DFT results

- orthorhombic scandium gallium antimonide Sc2GaSb (space group Cmcm, no. 63), -1.2% [001] uniaxial strain: PBEsol average DOS within approximately ±0.2 eV of the Fermi level 0.527 states/eV per atom, energy difference ΔE with respect to the unstrained lattice 0.911 meV atom⁻¹, uniaxial stress (+ tensile, − compressive) -0.997 GPa
- cubic indium calcium germanide In2CaGe (space group Fm-3m, no. 225): SCAN average DOS within approximately ±0.2 eV of the Fermi level 0.326 states/eV per atom, mean carrier speed at the Fermi energy 10.10 10⁵ m/s
- monoclinic ordered TiGe0.4Si0.6 (space group P2/m, no. 10), at a pressure of 4.5 GPa: PBEsol (remark: doubtful) average DOS within approximately ±0.2 eV of the Fermi level 0.536 states/eV per atom
- trigonal potassium molybdenum fluoride K2MoF6 (space group P-3m1, no. 164): BLYP average DOS within approximately ±0.2 eV of the Fermi level 0.873 states/eV per atom, spin polarization near the Fermi level 100 %, largest single-site spin moment (m_max) 1.628 Bohr magnetons
- rhombohedral Hg2RhAl3 intermetallic (space group R-3m, no. 166), at a pressure of 10 GPa: HSE06 average DOS within approximately ±0.2 eV of the Fermi level 0.195 states/eV per atom, GH 44.82 GPa, Young's modulus (Voigt–Reuss–Hill average) 121.9 GPa, elastic constant C11 175.5 GPa, elastic constant C12 108.3 GPa, elastic constant C13 119.3 GPa
- Co2AgCuAl6 (space group P3m1): rMS-RPBEl average DOS within approximately ±0.2 eV of the Fermi level 0.352 states/eV per atom
- MnFe3Co3Pt (space group P4mm), -2% biaxial strain in the (001) plane: LDA (remark: not the ground state; doubtful) average DOS within approximately ±0.2 eV of the Fermi level 1.157 states/eV per atom, spin polarization near the Fermi level 20.64 %, largest single-site spin moment (m_max) 2.257 Bohr magnetons, MCA energy (positive for easy-axis anisotropy) 0.301 meV atom⁻¹, Ku 4.649 MJ/m³, local orbital moment on the most magnetic species 0.086 Bohr magnetons
- orthorhombic ordered LaAuAl0.5In0.5Ga2 (space group Pmm2, no. 25): HISS+SOC average DOS within approximately ±0.2 eV of the Fermi level 0.195 states/eV per atom